{"compound": "amorphous InGaZnO4 of low density (5.24 g/cm³)", "system": "O atom (bonded to 1 In, 1 Ga and 1 Zn; 2.81 Å from the defect) at an O vacancy holding two H (charge 0; as two H on metals; the missing O was bonded to 1 In, 1 Ga and 1 Zn; nearest metals Ga at 1.7 Å, Zn at 1.8 Å, In at 2.7 Å, Zn at 2.8 Å and In at 3.5 Å)", "method": "DFT (r2SCAN)", "remark": "such values missed their lab check; a learned potential made the glass", "NQCC C_Q for ¹⁷O [MHz]": 4.65, "η (EFG)": 0.50}